Formula  System  Method  Remark  Aluminum 2p3/2 electron binding energy below the Fermi level after calibration against a single experimental peak [eV]
Ru(0001) surface with a 1/4 ML p(2×2) oxygen adlayer in hcp hollow sites  Al atom (bonded to 3 C, and to O of the surface) of intact adsorbed AlEt3, coverage = 0.99/nm2  r2SCAN ΔSCF on r2SCAN+rVV10 geometries  its lab check passed, but had no case like this; its calibration, in a metal, may not carry over  71.80